Ta$_{4}$AlC$_{3}$ MAX phase, Fe$_{\mathrm{Ta}}$ defect (3-fold site), with 12.5% iron by vdW-DF-cx → near-Fermi-level density of states (DOS, window half-width ≈ 0.4 eV) 0.261 states/eV per atom
(110)-oriented MgCuP surface (F$\bar{4}$3m, no. 216), film 10.2 angstroms in thickness by N12-SX → calculated direct gap E$_{g}$,dir 1.168 eV
(100)-oriented Pd$_{8}$Au surface (I4/mmm, no. 139), film 16.5 angstroms in thickness by HSEsol → near-Fermi-level density of states (DOS, window half-width ≈ 0.2 eV) 1.190 states/eV per atom
Hf$_{2}$ZrSe$_{6}$ (C2/m, no. 12), two-dimensional crystal, number of layers: 2 by rev-vdW-DF2 → ionization potential 5.68 eV
(110)-oriented GaNbO$_{4}$ surface (Pnc2, no. 30), film 8.5 angstroms in thickness by DFT-LDA → ionization potential 8.44 eV
Rh2Cu2Zn3 (R-3m), (0001) surface, 6.0 Å film by DFT-LDA → calculated band-gap energy 0.00 eV
MoVSe$_{2}$Te$_{2}$ (Pm, no. 6), two-dimensional crystal, number of layers: 3 by rVV10 → near-Fermi-level density of states (DOS, window half-width ≈ 0.2 eV) 0.603 states/eV per atom, spin polarization around the Fermi energy -25.52 %, maximum local spin moment 0.693 μB
Au$_{3}$Sn$_{2}$ (Fdd2, no. 43) by PET-OMat-S (machine-learned potential) (remark: without LO-TO splitting) → top zone-centre optical mode 122 cm-1
Sc$_{4}$BBrCl$_{4}$ (C2/m, no. 12), neutral B$_{\mathrm{i}}$ defect, 30-atom simulation cell by HSE06 hybrid DFT → near-Fermi-level density of states (DOS, window half-width ≈ 0.4 eV) 0.209 states/eV per atom
TiTaCo$_{5}$Pt (Pmm2, no. 25) by optB88-vdW → near-Fermi-level density of states (DOS, window half-width ≈ 0.4 eV) 1.040 states/eV per atom
Ag$_{2}$Cu$_{2}$In (R$\bar{3}$m, no. 166) by DFT (PBEsol) → volume per atom 16.0 Å³ per atom
(110)-oriented Rh$_{3}$Pd surface (P4/mmm, no. 123), film 7.6 angstroms in thickness by r2SCAN meta-GGA (remark: doubtful) → near-Fermi-level density of states (DOS, window half-width ≈ 0.2 eV) 1.787 states/eV per atom
AlAsSiS, Ga$_{\mathrm{Al}}$ defect in a sheet, 1 of 12 replaced by r2SCAN+D3(BJ)-ATM (remark: doubtful) → ionization potential 6.00 eV
(100)-oriented ordered Ba$_{0.5}$Ca$_{0.5}$ surface (P4/nmm, no. 129), film 7.0 angstroms in thickness by r2SCAN+SOC → near-Fermi-level density of states (DOS, window half-width ≈ 0.2 eV) 1.399 states/eV per atom
ordered Ba$_{0.5}$Sr$_{0.5}$O (Cmmm, no. 65) by HSE06 hybrid DFT → formation energy -2.60 eV per atom
rhombohedral CrCl$_{3}$, two-dimensional crystal, layer count 1 by rev-vdW-DF2 → ionization potential 6.77 eV
(100)-oriented Sc$_{2}$Mn$_{2}$CSi$_{2}$ surface (I4/mmm, no. 139), film 5.7 angstroms in thickness by r2SCAN meta-GGA (remark: doubtful) → height difference between the highest and lowest nuclei in the film 4.316 angstrom
Pb$_{3}$SSe$_{2}$ (C2/c, no. 15), neutral Se$_{\mathrm{i}}$ defect, 36-atom supercell, referenced to the pure elements by DFT (PBEsol) → E$_{f}$ 1.59 eV
Cu4Ni2InSn (Imma) by HSE06 hybrid DFT → volume per atom 13.7 Å³ per atom
TmNi4Au (F-43m, cubic), Cd_Au defect, substituted fraction x = 1/4 by PET-OMat-S (machine-learned potential) → substitutional energy 0.21 eV
(100)-oriented ZrSbSe surface (Immm, no. 71), film 5.6 angstroms in thickness by DFT (PBEsol) (remark: doubtful) → near-Fermi-level density of states (DOS, window half-width ≈ 0.2 eV) 0.429 states/eV per atom
Hf$_{2}$ZrSe$_{2}$Te$_{4}$ (P3m1, no. 156), Sb$_{\mathrm{Se}}$ defect (next to 3 Zr), 1 of 8 replaced by HSE06+D3(BJ) → near-Fermi-level density of states (DOS, window half-width ≈ 0.4 eV) 0.138 states/eV per atom
(110)-oriented Mg$_{4}$RhNi surface (P4/mmm, no. 123), film 4.4 angstroms in thickness by r2SCAN meta-GGA → average nearest-neighbor distance 2.536 angstrom, height difference between the highest and lowest nuclei in the film 2.475 angstrom, minimum atomic pair distance r$_{min}$ 2.459 angstrom
Sr$_{2}$Au$_{4}$Ge$_{3}$Sb (C222, no. 21), Ca$_{\mathrm{Sr}}$ defect, 1 of 6 replaced by HSE06 hybrid DFT → substitutional energy 0.31 eV
Fe$_{5}$Co (P$\bar{1}$, no. 2) by DFT (PBEsol) (remark: doubtful: it relaxed to a cell whose proportions differ from the given one's by over 8%) → near-Fermi-level density of states (DOS, window half-width ≈ 0.4 eV) 0.809 states/eV per atom, spin polarization around the Fermi energy 15.62 %, Voigt–Reuss–Hill shear modulus 99.55 GPa, Hill-averaged Young's modulus 256.5 GPa, maximum local spin moment 2.459 μB, Hill-averaged Poisson ratio 0.288
Pt$_{3}$CuAl$_{6}$ (P3m1, no. 156) by DFT (PBEsol) → c$_{33}$ 304.7 GPa, c$_{44}$ 80.24 GPa, Hill-averaged Poisson ratio 0.272, v$_{L}$ (polycrystal) 5.457 km/s, speed of sound (shear waves, polycrystal) 3.053 km/s, Debye characteristic temperature from elastic data 404.8 K
B$_{3}$NPAs (Cm, no. 8), neutral Vac$_{\mathrm{B}}$ defect (next to 2 N), 24-atom simulation cell by DFT (PBEsol) → near-Fermi-level density of states (DOS, window half-width ≈ 0.4 eV) 0.178 states/eV per atom
NiPo (P63/mmc) by r2SCAN+rVV10 → near-Fermi-level density of states (DOS, window half-width ≈ 0.4 eV) 0.599 states/eV per atom
MnIn (P4/mmm, no. 123) by PBEsol+DMFT → max. long-lived d moment (PM state) 3.164 μB, max. instantaneous d moment 3.385 μB
(010)-oriented PbSnS$_{2}$ surface (C2/m, no. 12), film 4.1 angstroms in thickness by r2SCAN meta-GGA → surface energy γ 0.13 J m⁻²
BiGaO3 (Pcca) by r2SCAN meta-GGA → volume per atom 14.0 Å³ per atom
V$_{4}$Mo, (0001) thin film, thickness ≈ 9 Å, indexed as {111} in the underlying cubic cell by HSE06 hybrid DFT → E$_{vac}$ − E$_{F}$ 3.71 eV